First-principles data

formula & system & method & result \\
\hline
third transition state in the aqueous cleavage of the Si-O bond of SiF3-OSi(OH)3 (a cluster model of SiO2) by water (helped by H3PO4) & 3 further explicit waters, etchant at 1 mol/L, associative path; at this point: 2 H transfers & ωB97M-V/SMD//B3LYP-D4 & Si-O Wiberg bond order (bond to the leaving group) 0.45; intrinsic atomic orbital charge on the central Si 1.96 e; intrinsic atomic orbital charge on the leaving O -0.92 e \\
aqueous Si-OH at a corner of the cage Si4O6, whose other corners bear H & reactant state, dash marks the bond to be attacked & ωB97M-V/SMD//B3LYP-D4 & Si-O Wiberg bond order (bond to the leaving group) 0.84; intrinsic atomic orbital charge on the central Si 1.95 e; intrinsic atomic orbital charge on the leaving O -0.88 e; HOMO energy -12.014 eV; LUMO energy (may be a diffuse state) 0.717 eV \\
aqueous-phase Si(C2H5)(OH)2-OSiH3 & reactant state, dash marks the bond to be attacked & ωB97M-V/SMD//B3LYP-D4 & Si-O Wiberg bond order (bond to the leaving group) 0.72; intrinsic atomic orbital charge on the central Si 1.85 e; intrinsic atomic orbital charge on the leaving O -1.02 e; HOMO energy -10.546 eV; LUMO energy (may be a diffuse state) 0.772 eV \\
the second intermediate in the aqueous cleavage of the Si-O bond of SiF3-OSiH3 (a cluster model of SiO2) by water (helped by NH3) & 3 further explicit waters, etchant at 1 mol/L, associative path; at this point: adduct & ωB97M-V/SMD//B3LYP-D4 & Si-O Wiberg bond order (bond to the leaving group) 0.64; intrinsic atomic orbital charge on the central Si 1.99 e; intrinsic atomic orbital charge on the leaving O -1.02 e \\
the third intermediate in the aqueous cleavage of the Si-O bond of Si(OSiH3)2(OCH3)-OSiH3 (a cluster model of SiO2) by water & 3 further explicit waters, in pure water, associative path; at this point: adduct & ωB97M-V/SMD//B3LYP-D4 & Si-O Wiberg bond order (bond to the leaving group) 0.61; intrinsic atomic orbital charge on the central Si 1.86 e; intrinsic atomic orbital charge on the leaving O -1.03 e \\
intermediate minimum on the reaction profile for Si–O scission by the F⁻ anion in the water-solvated SiO2 model cluster Si(OH)3-OSiH3 & 1 further explicit water, etchant at 1 mol/L, associative path; at this point: adduct & ωB97M-V/SMD//B3LYP-D4 & Si-O Wiberg bond order (bond to the leaving group) 0.52; intrinsic atomic orbital charge on the central Si 1.90 e; intrinsic atomic orbital charge on the leaving O -1.02 e; Si-F Wiberg bond order (new bond) 0.46 \\
the fourth transition state in the aqueous cleavage of the Si-O bond of SiF3-OAs(OH)2 (a cluster model of arsenic-doped oxide) by HF & 3 further explicit waters, etchant at 1 mol/L, associative path; at this point: H transfer & ωB97M-V/SMD//B3LYP-D4 & Si-O Wiberg bond order (bond to the leaving group) 0.36; intrinsic atomic orbital charge on the central Si 1.99 e; intrinsic atomic orbital charge on the leaving O -0.76 e \\
second transition structure along the aqueous reaction pathway for water-induced Si–O scission in SiO2 modeled as a Si(OH)3-OSi(OH)F2 cluster & 3 further explicit waters, in pure water, associative path; at this point: Si-O breaks and H transfer & ωB97M-V/SMD//B3LYP-D4 & Si-O Wiberg bond order (bond to the leaving group) 0.31; intrinsic atomic orbital charge on the central Si 1.89 e; intrinsic atomic orbital charge on the leaving O -0.94 e \\